DFT results

Task: estimate the r²SCAN result for Ti2SbP in P63/mmc, hexagonal.
Answer: phonon-limited resistivity at 300 K along the best direction 27.10 μΩ cm, ratio of the highest to the lowest resistivity by direction 1.26, phonon-limited resistivity at 77 K by Ziman's formula in r2SCAN 2.88 μΩ cm, rise of the phonon-limited resistivity with temperature at 300 K in r2SCAN 0.40 % per K, Drude lifetime of the electrons at 300 K in r2SCAN 30.5 fs and plasma energy in r2SCAN 2.26 eV

Q: What does linear response in PBEsol give for Hf2GeAs3 in P-4m2?
A: The electron-phonon coupling λ is 0.48.